DFT results

When the ScInN₂(110) surface (P4/mmm) (thickness t = 6.8 Å) is calculated with r2SCAN meta-GGA, the electron affinity is 3.66 eV.